r2SCAN+rVV10 gives an adatom of Cl on free-standing monolayer WS2 (2H) under 4% biaxial tension (remark: not checked against measurements) an uncharged-defect formation energy (μ from Cl2 gas) of 0.47 eV.
r²SCAN predicts that V_In-S_As in CuAu-type InGaAs2 (In and Ga in alternate (001) planes (the real alloy is mostly random), charge -2, Cs symmetry, atom: the defect's S, with 2 Ga and 1 In as neighbours) has a largest eigenvalue of the on-site force-constant matrix (all other atoms held fixed) of 7.73 eV/Å², an on-site force constant along the intermediate principal axis (all other atoms fixed) of 6.89 eV/Å² and an on-site force constant along the softest direction (all other atoms fixed) of 3.58 eV/Å².
HSE06 on r2SCAN geometries predicts that an O atom (bonded to 4 In; 2.96 Å from the defect) at an O vacancy with one H 3.1 Å away (charge -1; as H on metal; the missing O was bonded to 3 In; the metals nearest to the vacant site are In at 1.5 Å, In at 2.1 Å, In at 2.4 Å, Zn at 2.4 Å and In at 3.6 Å) in amorphous In-Zn oxide (In:Zn = 2:1) (remark: such values missed their lab check; a learned potential made the glass; it may ionize in a larger cell; metals trap two of the electrons, and in HSE06 such forms are almost never as stable as charge +1; includes a lasting rearrangement of the glass) has a nuclear quadrupole coupling constant C_Q of ¹⁷O of 1.13 MHz.
PBEsol on r2SCAN geometries predicts that an excess Mo atom in non-crystalline CaMgSi2O6 (net charge +2, Fermi energy at midgap, cell average over ground-state sites) (remark: not checked against measurements; a learned potential made the glass; this method may prefer other sites) has a heat of solution relative to bulk Mo of 2.54 eV and a solution energy referenced to the isolated Mo atom of -4.58 eV.
rev-vdW-DF2 predicts that atomic Cl adsorbed on Ru/Si-terminated CsCl-type RuSi(110) precovered with 2.1 tmm per nm² (0.97 nm² cell, tmm: trimethylenemethane) has a closest Cl(ads)–Ru(surf) contact of 2.41 angstrom.
r²SCAN predicts that the W-W pair (W on Cu's site) in Cu in Fm-3m (108-site supercell, 4.42 Å apart, on lattice sites 4.37 Å apart, sharing 2 host neighbours) (remark: this method missed its lab check on indium's pairs in Cu and Ag; the interaction reaches far, so further shells and periodic images may matter) has a binding energy of the complex (positive if association is favoured) of 0.193 eV.
HSE06 predicts that a substitutional vanadium impurity at the Al site in rhombohedral perovskite LaAlO3 (ground-state configuration in each charge state) (remark: rough, as the host's stress is far from linear; the supercell may bias an open shell's anisotropy; not checked against measurements) has a minimum eigenvalue of the elastic dipole tensor P(q = +1), electron chemical potential at the VBM (positive for a defect that expands the host) of 2.9 eV, an intermediate principal component of the defect elastic dipole in charge state +1, Fermi energy at the valence-band maximum, positive for a defect that expands the host of 4.2 eV and a largest principal value of the elastic dipole tensor in charge state +1 with the Fermi level at the VBM (positive for lattice expansion) of 5.3 eV.
r2SCAN with HSE06 band edges predicts that the P_i defect in ScAl7N8 in Cm (alloy with an ordered atomic arrangement) (remark: a lower state may be missing; such peaks were too low in GaN) has a luminescence peak if a centre of charge +1 captures an electron radiatively of 2.31 eV.
r²SCAN gives F on O's site next to interstitial H in wurtzite BeO in P63mc (charge -2, Cs symmetry, local vibrational mode: the 2nd highest of 3) a mode kinetic energy fraction on the defect H of 0.96 and a polar angle θ of the displacement relative to c (defect H) of 80 degrees.
optB88-vdW//rev-vdW-DF2 predicts that HCOOH(ads) → CHOH(ads) + O(ads) on MeCp-covered Ir(211) (1.6 MeCp/nm²) (slab area 1.82 × 10⁻¹⁴ cm² per cell) (remark: the same calculation in rev-vdW-DF2 missed its lab check on clean surfaces' barriers; the clean surface's cell may differ in width) has a TS energy shift, covered minus clean surface, gas-referenced of -0.08 eV.
r²SCAN predicts that an O atom (bonded to 3 In and 1 Zn; 2.69 Å from the defect) at an O vacancy holding one H (charge +1; as H on metal; the missing O was bonded to 4 In; nearest metals In at 2.0 Å, In at 2.4 Å, In at 2.4 Å, In at 2.9 Å and In at 3.4 Å) in In-Zn-O in the amorphous phase (In:Zn at. ratio 5:1) (remark: such values missed their lab check; a learned potential made the glass; the sign means little, as η is near 1) has a nuclear quadrupole coupling constant C_Q of ¹⁷O of -2.61 MHz and a quadrupole asymmetry parameter η of 0.98.
PBEsol on rescaled r2SCAN geometries predicts that one C atom captured by the Nb monovacancy in NbN in P-6m2 (1-fold N-coordinated C, matrix N moved away from the lattice positions) (remark: not checked against measurements) has a ZPE-uncorrected E_bind(C_i–vacancy) with attraction taken as positive of 2.13 eV and a C–vacancy binding energy (relative to interstitial C, positive for attraction, with r2SCAN ZPE correction) of 2.14 eV.
r²SCAN gives an extra Sb atom in amorphous Ru80P20 (relaxed from the largest voids, mean over sites) (remark: a learned potential made the glass) a Bader charge of Sb at its equilibrium site of 0.48 e, an atoms-in-molecules (AIM) volume of Sb at its stable site of 16.9 Å^3, a magnetic moment on Sb at its relaxed site of 0 Bohr magnetons and a nearest-neighbor distance of Sb in the relaxed structure of 2.58 angstrom.
RPBE predicts that interstitial O at the Σ5 (310)[001] symmetric tilt grain boundary in rock-salt TiN (solute coverage of one atom per 0.57 nm²) (remark: not checked against measurements) has a Δ(2γ_int) per solute atom in the Rice-Wang model, solute at its most stable site on either fracture surface (negative = embrittling) of -1.71 eV.
r2SCAN with half a core hole predicts that an O atom (neighbours Zn at 1.95 Å (which has 4 O), Zn at 1.96 Å (4 O), Ga at 1.98 Å (5 O), Zn at 2.09 Å (5 O)) in In-Ga-Zn oxide (amorphous, 2:1:3 metal atomic ratio) (no defects, quench #7, broadening = 1 eV, energy calibrated to expt. ZnO peak) (remark: not checked against measurements; a learned potential made the glass) has a σ_peak (O K-edge absorption, 1st of 6 peaks) of 0.85 Mb, an O K-edge XANES peak height (absolute cross section, 2nd of 6 peaks) of 0.88 Mb, a photoabsorption cross-section σ at the 3rd of 6 O K-edge peaks of 0.86 Mb, an absolute height of the 4th of 6 oxygen K-edge XAS peaks of 0.80 Mb, an absolute height of the 5th of 6 oxygen K-edge XAS peaks of 0.80 Mb and an absolute height of the 6th of 6 oxygen K-edge XAS peaks of 0.80 Mb.
TASK predicts that oxygen-vacancy–sulfur complex near the interface of an amorphous HfO2 film on amorphous InGaZnO4 (0.0 Å into the a-HfO2 from interface 1) (remark: one site in one model; a metastable level in HSE06; includes a wider rearrangement of the stack; the same calculation in HSE06 missed its lab check) has a (+1/0) charge transition level above the a-InGaZnO4 VBM of 1.02 eV.
r2SCAN+rVV10//rev-vdW-DF2 predicts that the reaction Cu(P(CH3)3)(Cp)* → Cu(Cp)* + P(CH3)3* on Al-terminated θ-CuAl2(001) precovered with 6.6 CH3 per nm² (1.83 nm² cell) (remark: the same calculation in rev-vdW-DF2 missed its lab check on clean surfaces' barriers; the surface itself rearranges; the layer rearranges into a higher form than its reference, and a lower one may exist) has a reaction barrier measured from the adsorbed reactant of 0.79 eV and an apparent activation energy relative to the gas-phase reactant of 0.32 eV.
HSE06 predicts that a near-interfacial Ge_i defect in a heterostructure of HfO2/SiO2 on Si0.75Ge0.25(001) epitaxially strained to Si (7.0 Å into the Si0.75Ge0.25 from interface 4, the lower (001) face of Si0.75Ge0.25 against SiO2, bonded to 2 Ge + 4 Si at charge +2, bonded to 3 Si at charge -2) (remark: one site in one model; this method missed its lab check; includes rebonding) has a ΔQ = (Σ m_i ΔR_i²)^½ between charge states +2 and 0 of 37.3 amu^½ Å.
HSE06 predicts that Si on Zr's site next to interstitial O in monoclinic ZrO2 in P21/c (charge -1, spin 1/2, about C1 symmetry, nucleus: Zr with 7 O at 2.08 to 2.21 Å, 3.28 Å from the atom with the most spin) (remark: this charge is never the stable one) has a ⁹¹Zr nuclear quadrupole coupling constant (NQCC) of 32.8 MHz, a η of 0.68, a spin density integrated over the atom's Voronoi cell of -0.001 electrons, a net s-electron spin within the atom's projector augmented-wave sphere of -0.001 electrons and a d-projected spin magnetization within the atom's PAW sphere of -0.002 electrons.
r2SCAN molecular dynamics predicts that one impact of a neutral 50 eV Ar atom on Si(100)-(2×1), with one Br on each dimer atom (incident at 55° from the normal, on a line that passes 1.80 Å from Br 2.1 Å above the top and 1.84 Å from Br 2.1 Å above the top, slab at 0 K, depths below the host's highest atom, negative above it) (remark: one trajectory, not a mean) has a net potential-energy increase ΔE_p after 304.5 fs of 16.51 eV, a net potential-energy increase ΔE_p after 345.1 fs of 15.06 eV and a net potential-energy increase ΔE_p after 680.4 fs of 9.83 eV.
binary-encounter-Bethe (BEB) theory on G0W0 levels//ωB97X-D3(BJ) predicts that gaseous GaEt2 (name: diethylgallium) (remark: not checked against measurements) has an electron-impact ionisation rate coefficient for Maxwellian electrons at kT = 2 eV of 8.6e-16 m³/s, an electron-impact ionisation rate coefficient for Maxwellian electrons at kT = 3 eV of 5e-15 m³/s, an electron-impact ionisation rate coefficient for Maxwellian electrons at kT = 5 eV of 2.6e-14 m³/s and an electron-impact ionisation rate coefficient for Maxwellian electrons at kT = 10 eV of 1.2e-13 m³/s.
r2SCAN+rVV10 predicts that the band of the Hf-O stretch of OH bonded to three Hf (mixed with the symmetric Hf-O stretch of OH bonded to two Hf; the higher in wavenumber of 2 such; one mode per cell) at the reacting site before the step O-H* + O-HfCl3* → (O)2HfCl2* + HCl (earlier: HfCl4 binds at O-H and loses Cl as HCl; one surface proton had also moved) on hydroxyl-covered monoclinic HfO2(001) with 7.6 bridged OH groups per nm² (computational cell 1.1 nm² in area) has a d_avg of the bonds involved in the stretching mode of 2.122 angstrom and a Cartesian harmonic force constant k coupling the two atoms along their bond of 7.4 eV/Å².
rev-vdW-DF2 predicts that the elementary step Co(acac)2* + O* → Co(acac)* + CH3C(O)2CHC(CH3)O* (acac = acetylacetonate) on Co(0001) (acac: acetylacetonate) (remark: this method puts whole depositions too far uphill) has an energy of reaction with all species adsorbed separately of 1.01 eV.
HSE06 predicts that Sb_Sn-Ga_Sn in rutile SnO2 in P42/mnm (charge +1, spin 1/2, about Cs symmetry, nucleus: Ga with 6 O at 1.96 to 2.16 Å, part of the defect, 2.16 Å from the atom with the most spin) has a nuclear quadrupole coupling constant (NQCC) of gallium-69 of 21.4 MHz, a η of 0.23, a spin density integrated over the atom's Voronoi cell of -0.007 electrons, a net s-electron spin within the atom's projector augmented-wave sphere of -0.002 electrons, a p contribution to the site's PAW-sphere spin magnetisation of -0.004 electrons and a d-projected spin magnetization within the atom's PAW sphere of -0.001 electrons.